Relaxed structures from a DFT study of interstitial N at the perfect basal screw dislocation in GaN (P63mc)

They can include metastable forms and reference structures, such as a clean host or a free molecule. Learned potentials proposed many of the starting structures, and made any amorphous part.

The defect in the perfect supercell (Ga288N289, charge +3), relaxed in r2SCAN:
577
Lattice="16.5425 -15.5511 0 16.5425 15.5511 0 0 0 12.7345" pbc="T T T"
N 18.352 -13.613 0.005
Ga 14.68 -12.969 0.003
N 14.689 -11.015 0.004
N 20.164 -11.03 0.031
Ga 12.844 -10.373 0.002
Ga 18.273 -10.372 0.041
N 12.857 -8.421 0.001
N 18.371 -8.427 0.002
N 23.902 -8.376 0.029
Ga 9.18 -7.78 0.002
Ga 14.688 -7.78 0.002
Ga 20.186 -7.735 0.034
N 9.181 -5.821 0.002
N 14.7 -5.83 0.001
N 20.21 -5.812 0.004
N 25.726 -5.804 0.001
Ga 7.343 -5.191 0.001
Ga 12.86 -5.192 0.002
Ga 18.361 -5.173 0.002
Ga 23.885 -5.169 0.002
N 7.343 -3.218 0
N 12.864 -3.238 0.002
N 18.374 -3.231 0.001
N 23.882 -3.231 -0.001
N 29.391 -3.235 0.002
Ga 3.647 -2.633 0.017
Ga 9.2 -2.624 0.004
Ga 14.703 -2.599 0.002
Ga 20.209 -2.583 0.001
Ga 25.721 -2.582 0.003
N 3.637 -0.672 0.027
N 9.207 -0.66 0.006
N 14.703 -0.646 0.001
N 20.212 -0.638 0
N 25.719 -0.637 0.002
N 31.227 -0.647 0.002
Ga 1.794 -0.024 0.01
Ga 12.871 -0.014 0.002
Ga 18.375 0.001 0.002
Ga 23.883 0.008 0.002
Ga 29.389 -0.002 0.002
N 7.356 1.91 0.027
N 12.862 1.943 0
N 29.391 1.949 0.002
N 18.374 1.951 0.001
N 23.883 1.956 0.001
Ga 3.635 2.545 0.015
Ga 9.203 2.553 0.006
Ga 14.709 2.582 0.001
Ga 20.212 2.593 0.001
Ga 25.719 2.594 0.001
N 9.241 4.527 0.025
N 14.705 4.535 0
N 20.212 4.545 0.001
N 25.722 4.546 0.001
Ga 12.884 5.178 0
Ga 18.377 5.18 0.002
Ga 23.884 5.184 0.001
N 12.856 7.128 0.003
N 18.37 7.134 0.002
N 23.885 7.139 0
Ga 9.235 7.828 0.002
Ga 14.704 7.77 0.002
Ga 20.209 7.77 0.001
N 14.689 9.721 0.002
N 20.205 9.729 0
Ga 12.858 10.369 0.003
Ga 18.361 10.351 0.002
N 18.356 12.306 0.003
Ga 14.687 12.952 0.002
Ga 7.381 -0.098 0.067
Ga 7.611 5.357 0.423
N 15.6 -13.61 1.595
Ga 17.427 -12.984 1.604
N 11.934 -11.01 1.594
N 17.425 -11.026 1.617
Ga 15.58 -10.373 1.604
Ga 21.115 -10.352 1.608
N 10.1 -8.416 1.592
N 15.612 -8.423 1.594
N 21.128 -8.413 1.593
Ga 11.936 -7.782 1.594
Ga 17.438 -7.773 1.602
Ga 22.94 -7.725 1.633
N 6.424 -5.821 1.592
N 11.943 -5.829 1.593
N 17.456 -5.829 1.593
N 22.963 -5.805 1.597
Ga 10.105 -5.198 1.596
Ga 15.612 -5.187 1.594
Ga 21.12 -5.16 1.601
Ga 26.649 -5.168 1.603
N 4.58 -3.245 1.6
N 10.108 -3.24 1.598
N 15.62 -3.237 1.593
N 21.128 -3.224 1.594
N 26.637 -3.228 1.595
Ga 6.416 -2.627 1.607
Ga 11.949 -2.606 1.595
Ga 17.455 -2.591 1.595
Ga 22.966 -2.581 1.594
Ga 28.477 -2.589 1.594
N 0.893 -0.651 1.6
N 6.412 -0.662 1.615
N 11.95 -0.648 1.595
N 17.458 -0.643 1.593
N 22.966 -0.637 1.592
N 28.473 -0.641 1.593
Ga 4.574 -0.027 1.603
Ga 10.123 -0.022 1.606
Ga 15.623 -0.007 1.594
Ga 21.129 0.005 1.593
Ga 26.636 0.003 1.594
Ga 32.136 -0.013 1.597
N 4.585 1.945 1.589
N 10.107 1.942 1.596
N 15.619 1.946 1.593
N 21.129 1.953 1.592
N 26.637 1.953 1.593
Ga 6.417 2.56 1.605
Ga 11.961 2.567 1.597
Ga 17.46 2.588 1.593
Ga 22.965 2.595 1.593
Ga 28.471 2.589 1.594
N 6.423 4.534 1.614
N 11.978 4.525 1.601
N 17.457 4.54 1.593
N 22.966 4.547 1.592
Ga 15.627 5.176 1.593
Ga 21.13 5.183 1.592
Ga 26.637 5.181 1.593
N 10.102 7.126 1.594
N 15.612 7.129 1.594
N 21.128 7.138 1.592
Ga 11.958 7.78 1.598
Ga 17.454 7.767 1.594
Ga 22.967 7.771 1.593
N 11.933 9.724 1.594
N 17.446 9.72 1.595
Ga 21.124 10.348 1.597
Ga 15.61 10.359 1.594
N 15.603 12.312 1.594
Ga 17.438 12.943 1.597
Ga 10.193 5.181 1.65
N 18.367 -13.61 3.185
Ga 14.679 -12.97 3.188
N 14.684 -11.016 3.191
N 20.207 -11.016 3.179
Ga 12.843 -10.373 3.188
Ga 18.356 -10.374 3.193
N 12.857 -8.42 3.185
N 18.37 -8.424 3.185
N 23.885 -8.425 3.185
Ga 9.18 -7.783 3.185
Ga 14.688 -7.78 3.187
Ga 20.194 -7.769 3.196
N 9.183 -5.828 3.186
N 14.7 -5.83 3.185
N 20.211 -5.826 3.185
N 25.72 -5.827 3.184
Ga 7.345 -5.2 3.188
Ga 12.86 -5.193 3.186
Ga 18.368 -5.18 3.187
Ga 23.89 -5.165 3.192
N 7.347 -3.24 3.189
N 12.864 -3.239 3.186
N 18.375 -3.235 3.185
N 23.883 -3.226 3.186
N 29.39 -3.237 3.185
Ga 3.656 -2.61 3.189
Ga 9.186 -2.61 3.187
Ga 14.703 -2.6 3.186
Ga 20.208 -2.583 3.187
Ga 25.721 -2.582 3.187
N 3.658 -0.648 3.187
N 9.183 -0.648 3.186
N 14.705 -0.648 3.186
N 20.212 -0.638 3.185
N 25.719 -0.637 3.185
N 31.225 -0.648 3.187
Ga 1.814 -0.018 3.188
Ga 7.348 -0.024 3.198
Ga 12.873 -0.015 3.189
Ga 18.376 0 3.185
Ga 23.883 0.007 3.185
Ga 29.388 -0.004 3.186
N 7.345 1.942 3.184
N 12.865 1.94 3.188
N 29.39 1.947 3.186
N 18.374 1.95 3.184
N 23.882 1.955 3.184
Ga 3.652 2.575 3.189
Ga 9.19 2.57 3.189
Ga 14.71 2.58 3.186
Ga 20.212 2.592 3.184
Ga 25.718 2.593 3.185
N 9.182 4.536 3.186
N 14.711 4.534 3.188
N 20.213 4.544 3.184
N 25.721 4.545 3.184
Ga 7.347 5.177 3.249
Ga 12.892 5.177 3.198
Ga 18.378 5.178 3.184
Ga 23.883 5.182 3.185
N 12.858 7.127 3.187
N 18.37 7.131 3.185
N 23.885 7.137 3.184
Ga 9.188 7.783 3.191
Ga 14.703 7.771 3.186
Ga 20.209 7.767 3.186
N 14.689 9.721 3.186
N 20.204 9.722 3.187
Ga 12.857 10.366 3.187
Ga 18.366 10.355 3.186
N 18.364 12.312 3.186
Ga 14.686 12.951 3.186
N 15.608 -13.608 4.777
Ga 17.438 -12.974 4.777
N 11.93 -11.011 4.777
N 17.448 -11.019 4.777
Ga 15.601 -10.375 4.777
Ga 21.107 -10.372 4.777
N 10.1 -8.418 4.777
N 15.614 -8.424 4.777
N 21.129 -8.424 4.777
Ga 11.935 -7.782 4.777
Ga 17.442 -7.778 4.777
Ga 22.959 -7.764 4.777
N 6.422 -5.828 4.777
N 11.942 -5.828 4.777
N 17.456 -5.831 4.777
N 22.966 -5.824 4.777
Ga 10.104 -5.195 4.777
Ga 15.614 -5.188 4.777
Ga 21.126 -5.173 4.777
Ga 26.645 -5.179 4.777
N 4.583 -3.237 4.777
N 10.105 -3.237 4.777
N 15.621 -3.238 4.777
N 21.129 -3.231 4.777
N 26.636 -3.234 4.777
Ga 6.421 -2.612 4.777
Ga 11.946 -2.606 4.777
Ga 17.456 -2.593 4.777
Ga 22.964 -2.58 4.777
Ga 28.475 -2.592 4.777
N 0.899 -0.649 4.777
N 6.418 -0.648 4.777
N 11.944 -0.649 4.777
N 17.46 -0.644 4.777
N 22.965 -0.636 4.777
N 28.471 -0.643 4.777
Ga 4.576 -0.021 4.777
Ga 10.112 -0.019 4.777
Ga 15.625 -0.008 4.777
Ga 21.129 0.006 4.777
Ga 26.636 0.004 4.777
Ga 32.143 -0.012 4.777
N 4.58 1.941 4.777
N 10.105 1.943 4.777
N 15.621 1.944 4.777
N 21.128 1.955 4.777
N 26.635 1.953 4.777
Ga 6.415 2.557 4.777
Ga 11.952 2.576 4.777
Ga 17.461 2.587 4.777
Ga 22.965 2.594 4.777
Ga 28.47 2.588 4.777
N 6.402 4.518 4.777
N 11.946 4.534 4.777
N 17.462 4.539 4.777
N 22.967 4.546 4.777
Ga 10.123 5.179 4.777
Ga 15.634 5.177 4.777
Ga 21.13 5.18 4.777
Ga 26.635 5.18 4.777
N 10.099 7.127 4.777
N 15.614 7.129 4.777
N 21.127 7.133 4.777
Ga 11.946 7.775 4.777
Ga 17.455 7.768 4.777
Ga 22.965 7.767 4.777
N 11.933 9.721 4.777
N 17.447 9.722 4.777
Ga 15.611 10.36 4.777
Ga 21.125 10.354 4.777
N 15.605 12.312 4.777
Ga 17.441 12.946 4.777
Ga 7.347 5.177 6.305
N 18.367 -13.61 6.368
Ga 14.679 -12.97 6.365
N 14.684 -11.016 6.362
N 20.207 -11.016 6.375
Ga 12.843 -10.373 6.366
Ga 18.356 -10.374 6.36
N 12.857 -8.42 6.368
N 18.37 -8.424 6.369
N 23.885 -8.425 6.369
Ga 9.18 -7.783 6.368
Ga 14.688 -7.78 6.366
Ga 20.194 -7.769 6.358
N 9.183 -5.828 6.367
N 14.7 -5.83 6.368
N 20.211 -5.826 6.368
N 25.72 -5.827 6.369
Ga 7.345 -5.2 6.366
Ga 12.86 -5.193 6.368
Ga 18.368 -5.18 6.367
Ga 23.89 -5.165 6.362
N 7.347 -3.24 6.365
N 12.864 -3.239 6.368
N 18.375 -3.235 6.369
N 23.883 -3.226 6.368
N 29.39 -3.237 6.368
Ga 3.656 -2.61 6.364
Ga 9.186 -2.61 6.366
Ga 14.703 -2.6 6.368
Ga 20.208 -2.583 6.366
Ga 25.721 -2.582 6.367
N 3.658 -0.648 6.366
N 9.183 -0.648 6.368
N 14.705 -0.648 6.368
N 20.212 -0.638 6.368
N 25.719 -0.637 6.368
N 31.225 -0.648 6.366
Ga 1.814 -0.018 6.365
Ga 7.348 -0.024 6.356
Ga 12.873 -0.015 6.365
Ga 18.376 0 6.369
Ga 23.883 0.007 6.369
Ga 29.388 -0.004 6.367
N 7.345 1.942 6.37
N 12.865 1.94 6.366
N 29.39 1.947 6.367
N 18.374 1.95 6.369
N 23.882 1.955 6.369
Ga 3.652 2.575 6.364
Ga 9.19 2.57 6.364
Ga 14.71 2.58 6.367
Ga 20.212 2.592 6.369
Ga 25.718 2.593 6.369
N 9.182 4.536 6.368
N 14.711 4.534 6.366
N 20.213 4.544 6.37
N 25.721 4.545 6.369
Ga 12.892 5.177 6.356
Ga 18.378 5.178 6.369
Ga 23.883 5.182 6.369
N 12.858 7.127 6.367
N 18.37 7.131 6.369
N 23.885 7.137 6.369
Ga 9.188 7.783 6.363
Ga 14.703 7.771 6.367
Ga 20.209 7.767 6.368
N 14.689 9.721 6.368
N 20.204 9.722 6.367
Ga 12.857 10.366 6.366
Ga 18.366 10.355 6.368
N 18.364 12.312 6.368
Ga 14.686 12.951 6.367
Ga 17.427 -12.984 7.95
N 17.425 -11.026 7.937
Ga 15.58 -10.373 7.95
Ga 21.115 -10.352 7.945
Ga 22.94 -7.725 7.921
Ga 6.416 -2.627 7.947
N 6.412 -0.662 7.939
Ga 10.123 -0.022 7.948
Ga 6.417 2.56 7.948
N 6.423 4.534 7.94
Ga 10.193 5.181 7.903
N 15.6 -13.61 7.958
N 11.934 -11.01 7.96
N 10.1 -8.416 7.961
N 15.612 -8.423 7.96
N 21.128 -8.413 7.96
Ga 11.936 -7.782 7.96
Ga 17.438 -7.773 7.951
N 6.424 -5.821 7.962
N 11.943 -5.829 7.96
N 17.456 -5.829 7.961
N 22.963 -5.805 7.957
Ga 10.105 -5.198 7.957
Ga 15.612 -5.187 7.96
Ga 21.12 -5.16 7.953
Ga 26.649 -5.168 7.951
N 4.58 -3.245 7.954
N 10.108 -3.24 7.956
N 15.62 -3.237 7.96
N 21.128 -3.224 7.96
N 26.637 -3.228 7.959
Ga 11.949 -2.606 7.958
Ga 17.455 -2.591 7.959
Ga 22.966 -2.581 7.96
Ga 28.477 -2.589 7.96
N 0.893 -0.651 7.953
N 11.95 -0.648 7.958
N 17.458 -0.643 7.96
N 22.966 -0.637 7.961
N 28.473 -0.641 7.96
Ga 4.574 -0.027 7.951
Ga 15.623 -0.007 7.96
Ga 21.129 0.005 7.961
Ga 26.636 0.003 7.96
Ga 32.136 -0.013 7.957
N 4.585 1.945 7.964
N 10.107 1.942 7.957
N 15.619 1.946 7.961
N 21.129 1.953 7.961
N 26.637 1.953 7.96
Ga 11.961 2.567 7.957
Ga 17.46 2.588 7.96
Ga 22.965 2.595 7.961
Ga 28.471 2.589 7.959
N 11.978 4.525 7.953
N 17.457 4.54 7.961
N 22.967 4.547 7.961
Ga 15.627 5.176 7.96
Ga 21.13 5.183 7.961
Ga 26.637 5.181 7.96
N 10.102 7.126 7.96
N 15.612 7.129 7.96
N 21.128 7.138 7.961
Ga 11.958 7.78 7.956
Ga 17.454 7.767 7.959
Ga 22.967 7.771 7.961
N 11.933 9.724 7.96
N 17.446 9.72 7.959
Ga 21.124 10.348 7.957
Ga 15.61 10.359 7.959
N 15.603 12.312 7.959
Ga 17.438 12.943 7.956
Ga 7.611 5.357 9.131
N 18.352 -13.613 9.549
N 14.689 -11.015 9.55
N 20.164 -11.03 9.522
Ga 18.273 -10.372 9.513
N 23.902 -8.376 9.524
Ga 20.186 -7.735 9.519
Ga 3.647 -2.633 9.537
Ga 9.2 -2.624 9.55
N 3.637 -0.672 9.526
N 9.207 -0.66 9.547
Ga 7.381 -0.098 9.487
Ga 1.794 -0.024 9.544
N 7.356 1.91 9.527
Ga 3.635 2.545 9.539
Ga 9.203 2.553 9.547
N 9.241 4.527 9.529
Ga 14.68 -12.969 9.55
Ga 12.844 -10.373 9.551
N 12.857 -8.421 9.552
N 18.371 -8.427 9.552
Ga 9.18 -7.78 9.552
Ga 14.688 -7.78 9.551
N 9.181 -5.821 9.552
N 14.7 -5.83 9.552
N 20.21 -5.812 9.55
N 25.726 -5.804 9.553
Ga 7.343 -5.191 9.552
Ga 12.86 -5.192 9.552
Ga 18.361 -5.173 9.552
Ga 23.885 -5.169 9.552
N 7.343 -3.218 9.553
N 12.864 -3.238 9.552
N 18.374 -3.231 9.553
N 23.882 -3.231 9.554
N 29.391 -3.235 9.552
Ga 14.703 -2.599 9.552
Ga 20.209 -2.583 9.553
Ga 25.721 -2.582 9.551
N 14.703 -0.646 9.552
N 20.212 -0.638 9.553
N 25.719 -0.637 9.552
N 31.227 -0.647 9.552
Ga 12.871 -0.014 9.552
Ga 18.375 0.001 9.552
Ga 23.883 0.008 9.552
Ga 29.389 -0.002 9.552
N 12.862 1.943 9.554
N 29.391 1.949 9.552
N 18.374 1.951 9.552
N 23.883 1.956 9.552
Ga 14.709 2.582 9.552
Ga 20.212 2.593 9.552
Ga 25.719 2.594 9.552
N 14.705 4.535 9.553
N 20.212 4.545 9.553
N 25.722 4.546 9.553
Ga 12.884 5.178 9.554
Ga 18.377 5.18 9.552
Ga 23.884 5.184 9.553
N 12.856 7.128 9.551
N 18.37 7.134 9.552
N 23.885 7.139 9.553
Ga 9.235 7.828 9.552
Ga 14.704 7.77 9.551
Ga 20.209 7.77 9.553
N 14.689 9.721 9.552
N 20.205 9.729 9.554
Ga 12.858 10.369 9.551
Ga 18.361 10.351 9.552
N 18.356 12.306 9.551
Ga 14.687 12.952 9.551
N 15.602 -13.607 11.144
Ga 17.429 -12.98 11.144
N 11.934 -11.009 11.144
N 17.443 -11.017 11.144
Ga 15.584 -10.374 11.144
Ga 20.635 -10.224 11.144
N 10.1 -8.414 11.144
N 15.614 -8.423 11.144
N 21.111 -8.408 11.144
Ga 11.937 -7.783 11.144
Ga 17.438 -7.772 11.144
Ga 22.965 -7.776 11.144
N 6.422 -5.816 11.144
N 11.943 -5.829 11.144
N 17.457 -5.829 11.144
N 22.966 -5.847 11.144
Ga 10.106 -5.2 11.144
Ga 15.612 -5.187 11.144
Ga 21.126 -5.17 11.144
Ga 26.655 -5.157 11.144
N 4.582 -3.218 11.144
N 10.11 -3.241 11.144
N 15.62 -3.237 11.144
N 21.131 -3.232 11.144
N 26.639 -3.222 11.144
Ga 6.422 -2.606 11.144
Ga 11.951 -2.606 11.144
Ga 17.454 -2.589 11.144
Ga 22.965 -2.578 11.144
Ga 28.479 -2.586 11.144
N 0.897 -0.651 11.144
N 6.418 -0.573 11.144
N 11.946 -0.647 11.144
N 17.458 -0.641 11.144
N 22.966 -0.636 11.144
N 28.474 -0.639 11.144
Ga 4.49 -0.125 11.144
Ga 10.119 -0.023 11.144
Ga 15.623 -0.006 11.144
Ga 21.129 0.007 11.144
Ga 26.636 0.003 11.144
Ga 32.138 -0.013 11.144
N 4.512 1.86 11.144
Ga 6.393 1.927 11.144
N 10.1 1.947 11.144
N 15.619 1.946 11.144
N 21.129 1.955 11.144
N 26.637 1.953 11.144
Ga 11.957 2.578 11.144
Ga 17.46 2.588 11.144
Ga 22.965 2.596 11.144
Ga 28.471 2.589 11.144
N 5.995 4.215 11.146
N 11.946 4.536 11.144
N 17.458 4.541 11.144
N 22.967 4.547 11.144
N 6.938 4.826 11.144
Ga 10.142 5.2 11.144
Ga 15.628 5.177 11.144
Ga 21.13 5.183 11.144
Ga 26.637 5.183 11.144
N 10.102 7.139 11.144
N 15.612 7.129 11.144
N 21.128 7.138 11.144
Ga 11.963 7.781 11.144
Ga 17.453 7.767 11.144
Ga 22.966 7.773 11.144
N 11.935 9.725 11.144
N 17.444 9.72 11.144
Ga 15.609 10.359 11.144
Ga 21.126 10.359 11.144
N 15.603 12.312 11.144
Ga 17.439 12.941 11.144
